Computed values

With r2SCAN, we obtain for MoWMg$_{2}$O$_{8}$ [C2] (remark: doubtful) a CBM effective mass of 6.09 m_0.

With LDA, we obtain for Bi$_{4}$S$_{5}$Te [C2/m] a CBM effective mass of 0.17 m_0.

Calculations on an ultrathin sheet of In$_{2}$TeSe [R3m] (2 layers) with PBE+D3(BJ) yield a CBM effective mass of 0.14 m_0.

Calculations on In2Al5AsSb4P2 [Cm] with PBEsol yield a CBM effective mass of 0.10 m_0.

Calculations on a sheet of GeSiO3 [R-3] (1 layer) with LDA yield a CBM effective mass of 1.30 m_0.

With GFN1-xTB (tight binding), we obtain for HfZr3Se7S [C2] (remark: doubtful) a CBM effective mass of 1.63 m_0.

Calculations on S [P3121] with rev-vdW-DF2 yield a CBM effective mass of 1.34 m_0.

With PBE, we obtain for Al$_{4}$ScYN$_{6}$ [Pm] a CBM effective mass of 0.53 m_0.

Calculations on an ultrathin sheet of ε-InSe (1 layer) with PBE+D3(BJ) yield a CBM effective mass of 0.18 m_0.

Calculations on LiNa$_{3}$C$_{2}$O$_{6}$ [Cm] with PBE yield a CBM effective mass of 0.68 m_0.

With r2SCAN+D3(BJ), we obtain for PbO [Pmn21] (remark: doubtful) a CBM effective mass of 0.30 m_0.

With PBEsol, we obtain for AlGa$_{4}$As$_{5}$ [Cm] a CBM effective mass of 0.06 m_0.

Calculations on H$_{5}$As$_{2}$PO$_{10}$ [P$\bar{1}$] with rev-vdW-DF2 yield a CBM effective mass of 0.57 m_0.

Calculations on an ultrathin sheet of ZrAsBr [P3m1] (2 layers) with PW91 yield a CBM effective mass of 1.40 m_0.

With PBE+D3, we obtain for Ga$_{2}$TeSe [P6$_{3}$mc] a CBM effective mass of 0.12 m_0.

Calculations on HgZnCd$_{4}$Mg$_{2}$Te$_{8}$ [Imm2] with PBE+D3(BJ) yield a CBM effective mass of 0.06 m_0.